Simulation summary

We ran PBEsol on a neutral missing Ge atom (site 1 of 2) in ordered Ge₀.₅Si₀.₅O₂ [Cc, no. 9] (24-atom cell) and found that its net μ_spin per cell is 4 μ_B and its largest atomic spin magnetic moment is 0.949 μ_B.
When unstrained TiO2 (phase not stated) is measured, the band gap is 3.01 eV. We ran r2SCAN on CaCl2-type TiO2 [Pnnm] (under -1.5% of biaxial strain in the (100) plane) and found that its calculated widest DOS gap near the Fermi level E_F is 2.259 eV and its calculated energy gap between occupied and unoccupied states is 2.259 eV.
We ran rev-vdW-DF2 on a sheet of ZrSn2Se6 [C2/m] (1 layer) and found that its cleavage energy E_cl is 0.29 J/m2.
When ordered In₀.₂Al₀.₈As₀.₈Sb₀.₂ [Imm2, no. 44] is calculated with PBEsol, the calculated widest DOS gap near the Fermi level E_F is 1.012 eV and the calculated energy gap between occupied and unoccupied states is 1.012 eV.
We ran PET-MAD-S 1.6+D3(BJ) (machine-learned potential) on an atomically thin sheet of ZrTe₅ [Cmcm, no. 63] (2 layers) and found that its cleavage energy E_cl is 0.29 J/m2.
When the (10-10) surface of Cr3NiSb4 [P-3m1] (3.4 Å film) is calculated with PBEsol, the average nearest-neighbor distance is 2.496 Å, the film thickness t from the outermost nuclear positions is 2.695 Å and the minimum interatomic distance is 2.438 Å.
When G-phase V₆Ni₁₆Si₇ is calculated with PBE, the formation energy is -0.46 eV atom⁻¹.
When CaMgTe4 [P21/c] is calculated with PBE0@PBE, the calculated bandgap energy is 2.78 eV.
When a neutral missing Si atom (site 1 of 11) in GeSi₁₁ [P3m1, no. 156] (48-atom cell, Si-rich) is calculated with SevenNet-0 (machine-learned potential), the ΔE_f is 2.40 eV.
We ran LDA on Te-site Sb (site 3 of 3) in ordered MoSSe₀.₂₅Te₀.₇₅ [P3m1, no. 156] (1 in 9) (remark: doubtful: it includes the strain energy of another functional's geometry) and found that its substitutional energy is 0.58 eV.
When an ordered GaP₀.₆As₀.₄(112̄0) slab [R3m, no. 160] (5.9 Å film) is calculated with HSE03, the CBM depth below vacuum is 4.71 eV.
We ran PBEsol on Sr-site Y in SrPd₂Ge₂ [I4/mmm, no. 139] (1 in 5) and found that its density of states within about 0.4 eV of the Fermi energy is 0.543 states/eV per atom.
When a neutral missing N atom (next to 3 In and 3 Y) in YSc₂InN₄ [R3m, no. 160] (32-atom cell, from the pure elements) is calculated with PBE, the ΔE_f is 1.86 eV.
When Li₃TlTe₃ [Pm3̄m, no. 221] is calculated with r2SCAN, the lattice constant a is 5.990 Å.
When InAl₂P₃ [P3m1, no. 156] is calculated with HSE06, the calculated widest DOS gap near the Fermi level E_F is 2.012 eV and the calculated energy gap between occupied and unoccupied states is 2.012 eV.
When ordered BaPd₂PSb₀.₅As₀.₅ [I4mm, no. 107] is calculated with optB86b-vdW (remark: doubtful: it includes the strain energy of another functional's geometry), the mixing energy relative to BaPd₂PAs and BaPd₂PSb in the P4mm structure is 9.155 meV per atom.